diamond cubic Si (Fd-3m), Au on Si's site next to interstitial H, charge +1, spin 1/2, about C1 symmetry, nucleus: Au with 1 H at 1.73 Å and 4 Si at 2.36 to 2.60 Å, part of the defect, 2.49 Å from the atom with the most spin | HSE06 hybrid DFT | spin-up minus spin-down electron count in the atom's Voronoi cell 0.151 electrons | atomic s spin population ρ_s (PAW sphere) -0.002 electrons | atomic p spin population ρ_p (PAW sphere) 0.078 electrons | d contribution to the site's PAW-sphere spin magnetisation 0.029 electrons
4H-silicon carbide, Ni interstitial, 4H polytype, charge +2, spin 1, about C3v symmetry, nucleus: Ni with 6 C at 2.08 to 2.26 Å and 6 Si at 2.15 to 2.56 Å, part of the defect and with the most spin | r2SCAN on HSE06 geometries | spin-up minus spin-down electron count in the atom's Voronoi cell 1.161 electrons
m-hafnium oxide, Hf self-interstitial, charge +1, spin 1/2, about C1 symmetry, nucleus: Hf with 7 O at 2.11 to 2.26 Å and 1 Hf at 2.72 Å, 2.72 Å from the atom with the most spin | r2SCAN on HSE06 geometries | spin-up minus spin-down electron count in the atom's Voronoi cell 0.247 electrons
β-silicon nitride, P-for-N substitution, charge -1, spin 1/2, on the N site with 3 Si at a mean 1.74 Å, about C1 symmetry, nucleus: Si with 4 N at 1.73 to 1.75 Å, 3.16 Å from the atom with the most spin | r2SCAN on HSE06 geometries (remark: this charge is never the stable one) | spin-up minus spin-down electron count in the atom's Voronoi cell 0.023 electrons
alpha-quartz silica, complex formed by the O vacancy and a Hf-for-Si substitution, charge +1, spin 1/2, about C1 symmetry, nucleus: Hf with 3 O at 1.88 Å, part of the defect, 3.02 Å from the atom with the most spin | PBEsol on HSE06 geometries (remark: this charge is never the stable one) | spin-up minus spin-down electron count in the atom's Voronoi cell 0.284 electrons